Simulation summary

[r²SCAN shifted to the HSE06 gap] ZrAg2Se2S [C2/m]: n(0) = 2.92, clamped-ion dielectric permittivity ε(∞) = 8.53, refractive index at 589 nm = 3.50, birefringence Δn at long wavelengths = 0.146, 589 nm birefringence = 0.477, photon energy at which the direct absorption coefficient reaches 1 μm⁻¹ = 1.78 eV